Computed values

With HISS, we obtain for oxygen interstitial near the interface between monoclinic HfO2(001) and amorphous SiO2 (2.3 Å into the monoclinic HfO2 from interface 2, bonded to 3 Hf at charge 0, bonded to 3 Hf at charge -2) (remark: one site in one model; the defect moves or rebonds away from this site; its depth differs with its charge; the same calculation in HSE06 missed its lab check) a trap energy above the monoclinic HfO2 valence band, 0/-2 transition of 2.68 eV.